O_i point defect near the interface of a-Al₂O₃ on a-InGaZnO₄, on the amorphous InGaZnO₄ side of interface 2 at 0.5 Å, 1 O + 1 Zn neighbours in the +2 state and 1 Al + 2 In + 1 Zn in the -2 state by HSE06 (remark: one site in one model; a metastable level; includes a wider rearrangement of the stack; not converged with the cell's size; its depth differs with its charge; this method missed its lab check; includes rebonding) => vertical level above valence band of amorphous InGaZnO4 (charge -1 to -2) 3.04 eV, relaxation energy after the vertical transition (charge -1 to -2) 1.94 eV, mass-weighted displacement ΔQ between the charge states (-1/-2) 8.7 amu^½ Å